OFR2 predicts that Al3AsSb2 (space group P-4m2, no. 115) has a direction-averaged hole mass mh (harmonic mean) of 0.215 mₑ.
r²SCAN gives NaLiAgP (space group F-43m) a direction-averaged hole mass mh (harmonic mean) of 0.128 mₑ.
r²SCAN gives Ca2Zr3O8 (space group C2/m) (remark: doubtful) a direction-averaged hole mass mh (harmonic mean) of 2.018 mₑ.
r²SCAN gives KHg2InSe4 (space group I222, no. 23) a direction-averaged hole mass mh (harmonic mean) of 1.317 mₑ.
LDA gives Ga5P4As (space group I-4m2, no. 119) a direction-averaged hole mass mh (harmonic mean) of 0.169 mₑ.
GGA-PBEsol gives K2HgSiS3Se (space group Cm, no. 8) (remark: doubtful) a direction-averaged hole mass mh (harmonic mean) of 1.287 mₑ.
GGA-PBEsol gives ScTaN2O (space group Ima2, no. 46) a direction-averaged hole mass mh (harmonic mean) of 0.389 mₑ, a modulus of rigidity (Hill average) of 111.7 GPa, a modulus of elasticity (Hill average) of 288.4 GPa, a Poisson's ratio (Hill) of 0.291 and a longitudinal wave speed cL in a polycrystal of 6.958 km s⁻¹.
AM05 gives RbKBr2F2 (space group Cmcm, no. 63) a direction-averaged hole mass mh (harmonic mean) of 2.154 mₑ.
GGA-PBEsol predicts that RbGaSbH (space group P3m1, no. 156) has a direction-averaged hole mass mh (harmonic mean) of 0.106 mₑ, a modulus of rigidity (Hill average) of 17.49 GPa, a modulus of elasticity (Hill average) of 43.29 GPa, an elastic stiffness constant C11 of 72.76 GPa and an elastic stiffness constant C12 of 21.02 GPa.
rVV10 gives As4Se5 (space group P21/m, no. 11) (remark: doubtful) a direction-averaged hole mass mh (harmonic mean) of 0.798 mₑ.
vdW-DF3-opt2 predicts that PbTi4O9 (space group C2, no. 5) has a direction-averaged hole mass mh (harmonic mean) of 2.764 mₑ.
GGA-PBEsol predicts that ScGa2AlN4 (space group P2/m, no. 10) (remark: doubtful) has a direction-averaged hole mass mh (harmonic mean) of 0.593 mₑ.
GGA-PBEsol gives Li2InAlS2Se2 (space group C2, no. 5) a direction-averaged hole mass mh (harmonic mean) of 0.603 mₑ, a modulus of rigidity (Hill average) of 17.00 GPa, a modulus of elasticity (Hill average) of 44.60 GPa, a Poisson's ratio (Hill) of 0.312 and a longitudinal wave speed cL in a polycrystal of 4.227 km s⁻¹.
LDA predicts that PbZn3Te4 (space group R3m, no. 160) has a direction-averaged hole mass mh (harmonic mean) of 0.377 mₑ.
LDA predicts that MgSn3O4 (space group Pmm2) (remark: doubtful: the gap is so narrow that the bands may be inverted) has a direction-averaged hole mass mh (harmonic mean) of 0.559 mₑ.
LDA gives RbLi2F3 (space group I4/mmm, no. 139) (remark: doubtful) a direction-averaged hole mass mh (harmonic mean) of 2.391 mₑ.